Simulation summary

When intermetallic KCoGa6(102) surface in P4/mmm is calculated with r²SCAN+rVV10, the surface energy per unit area is 0.84 J/m2. When the (001) surface of Rh4Pd4Zn6Te in P4mm is calculated with the study of adsorption in HSE06 (starting from r²SCAN's structures), the hybrid-DFT (HSE06) adsorption energy for *H is -0.26 eV. We ran r2SCAN on a (01-12) slab of iron zinc carbide Fe3ZnC in R-3m and found that its work function φ is 4.35 eV. When CdZnIn4Se4S4 in Pm is calculated with DD-r²SCANH with spin-orbit coupling, the theoretical VBM–CBM gap is 1.89 eV. As measured, Sr2DySbO6 (tetragonal) has a density of 6.64 g/cm³. We ran r2SCAN on double perovskite Sr2DySbO6 and found that its density is 6.56 g cm⁻³ and its formation energy with respect to competing phases is -72 meV/atom. We ran r²SCAN+rVV10 on a (001) slab of lanthanum indium selenide LaInSe in P4/nmm and found that its work function φ is 4.11 eV. Experiment gives OsSi (cubic, P213) a band gap of 0.34 eV. When OsSi in Pm-3m is calculated with HSE06, the theoretical VBM–CBM gap is 0.00 eV. In experiments on CaO (Fm-3m), the bulk modulus is 114 GPa (298 K, crystalline). When rock-salt calcia is calculated with r2SCAN, the bulk modulus B0 is 117 GPa. We ran PBEsol on the titanium aluminum nitride Ti2Al2N in P-3m1 and found that its ΔHf is -0.97 eV/atom. When the gallium tin oxide Ga8Sn3O16 in P-3m1 is calculated with r2SCAN, the modulus of elasticity in shear is 17 GPa and the Young's modulus is 45 GPa. When the nickel copper beryllium silicide Ni4Cu2Be3Si3 in I4/mmm is calculated with r2SCAN, the modulus of elasticity in shear is 71 GPa and the Young's modulus is 190 GPa. We ran r2SCAN on potassium plumbite (K2PbO2) in P-1 and found that its density is 4.68 g cm⁻³, its formation energy with respect to competing phases is -9 meV/atom and its cohesive energy per atom is 3.44 eV/atom.